Compound & Symmetry & Theory & Formation energy from the elements [eV per atom] \\
\hline
Ba2 O12 Pt3 Sn1 & Cm, #8 & r2SCAN & -1.3 \\